First-principles data

crystal	symmetry	system	method	remark	mean separation of the defect's magnesium atom from 3 neighbouring carbon atoms [Å]
4H-SiC	P63mc	pair made of substitutional Cl on the C site and substitutional Mg on the Si site (ClC–MgSi), polytype 4H, total charge Q = +1, local symmetry Cs	PBEsol at r2SCAN's lattice	the structure may be metastable in r2SCAN	2.015